Computed values

Q: What does PBE give for ordered MgSn0.5Si0.5N2 (#82)?
A: The elastic Debye temperature is 613.6 K.

Q: What does PBEsol give for In3As2Sb (Imm2)?
A: The elastic Debye temperature is 220.6 K.

Task: estimate the GFN1-xTB (tight binding) result for ordered Sn0.375Si0.625 (#35).
Answer: elastic Debye temperature 272.1 K

Q: What does PBEsol give for ordered Si0.5Ge0.5 (#156)?
A: The elastic Debye temperature is 444.4 K.